First-principles data

Sn2STe (space group Cm), (010) surface, 4.3 Å film | HSE06 | ionization potential (IP) 5.10 eV
AgO (space group P21/c), (001) surface, 8.1 Å film | PBE | WF 6.04 eV
SnSiGe4N8 (space group C2/m) | PBEsol | mean interatomic distance between tin and its 6 nearest neighbouring atoms 2.100 angstrom | mean interatomic distance between silicon and its 6 nearest neighbouring atoms 1.941 angstrom
CsRbNi2Cl6 (space group P-6m2) | HSE06 | highest spin moment of any atom 1.648 μB
NaCl-type ScC, (001) surface, film 18.5 angstroms in thickness | rVV10 | density of electronic states g(E) within roughly 0.2 eV on either side of the Fermi level 0.790 states/eV per atom
ZnSiP2 (space group R3m) | PET-MAD-S 1.6 (machine-learned potential) | heat of formation -0.30 eV/atom; vs experimental value: ZnSiP2 (I-42d): formation enthalpy -123.9 kJ/mol
In2AlAs3 (indium aluminum arsenide) (space group P3m1), (11-20) surface, film 4.3 angstroms in thickness | LDA | electron affinity χ 3.92 eV
ordered Si0.5Ge0.375Sn0.125 (space group P3m1), As substituting for Sn (AsSn), on 1 of 4 sublattice sites | GFN1-xTB (tight binding) | density of electronic states g(E) within roughly 0.4 eV on either side of the Fermi level 0.178 states/eV per atom